Computed values

* SiGe [Pmma]: rSCAN (remark: doubtful: it includes the strain energy of another functional's geometry) ΔE_f 0.02 eV atom⁻¹
* Mg2Hg4Se3Te3 [P3m1]: DFT (PBE) ΔE_f -0.52 eV atom⁻¹
* Lu2Mn17C3 [R-3m]: DFT (PBE) ΔE_f -0.11 eV atom⁻¹
* valentinite (Sb2O3): SCAN (remark: doubtful: it includes the strain energy of another functional's geometry) ΔE_f -1.44 eV atom⁻¹; vs measured: formation enthalpy -165.4 kcal/mol, or -1.434 eV/atom (orthorhombic)
* Hf3TiN4 [Pm-3m]: DFT (PBE) ΔE_f -1.67 eV atom⁻¹
* Pb2ScTaO6 [Pmm2]: DFT (PBEsol) (remark: doubtful: it includes the strain energy of another functional's geometry) ΔE_f -2.52 eV atom⁻¹
* TaPtSe2Te2 [P2/m]: MACE-MPA-0 (machine-learned potential) (remark: doubtful: it includes the strain energy of another functional's geometry) ΔE_f -0.39 eV atom⁻¹
* Cd2HgSSe2 [I-4m2]: r2SCAN meta-GGA ΔE_f -0.60 eV atom⁻¹